First-principles data

Task: estimate the SevenNet-0 (machine-learned potential) result for Au2AgSn (space group R3m) (remark: without LO-TO splitting).
Answer: maximum zone-center phonon frequency (no LO-TO splitting) 136 cm^-1

Q: What does MACE-MPA-0 (machine-learned potential) give for Ni3Au7 (space group C2/m)?
A: The average volume per atom is 16.0 Å³/atom.

Q: What does GAM give for Ga3Co7 (space group C2/m) (remark: doubtful: it includes the strain energy of another functional's geometry)?
A: The formation energy from the elements is -0.21 eV/atom.

Task: estimate the DFT (PBEsol) result for a sheet of HfSn2S6.
Answer: CBM effective mass 0.56 m₀

Q: What does HISS give for Sc2TaN3O (space group Immm)?
A: The lowest q = 0 optical phonon frequency ν_opt (minus sign if imaginary) is -275.8 cm^-1.

Q: What does vdW-DF2 give for OsCsBr6 (space group R-3m)?
A: The largest on-site spin moment is 1.949 Bohr magnetons.

Task: estimate the HSE06+BSE result for PbZrO3 (space group Amm2).
Answer: reflectance at 589 nm 19.10 % and index of refraction at 589 nm 2.552
In the lab, PbZrO3 (Pbam) shows a refractive index of 2.18 (at 589 nm, middle principal value).

Q: What does DFT (LDA) give for RhCo (space group P-3m1)?
A: The near-Fermi-level density of states (DOS, window half-width ≈ 0.2 eV) is 1.333 states/eV per atom, the ⟨vF⟩ is 3.055 10⁵ m/s, the degree of spin polarisation around EF is 14.75 % and the largest on-site spin moment is 1.631 Bohr magnetons.

Task: estimate the DFT (PBEsol) result for GaInPAs (space group Pmm2).
Answer: formation energy from the elements -0.25 eV/atom

Task: estimate the hybrid DFT (HSE06) result for Sn2TiS4Se2 (space group C2/m) (on the lattice of ZrSn2S4Se2).
Answer: calculated band gap 0.74 eV

Task: estimate the TPSS result for TaTiScO6 (space group P-31c).
Answer: reciprocal of the direction-averaged inverse hole effective mass 1.161 m₀

Task: estimate the DFT (LDA) result for AlFeSc2C (space group P4/mmm) (at 3 GPa).
Answer: average volume per atom 14.0 Å³/atom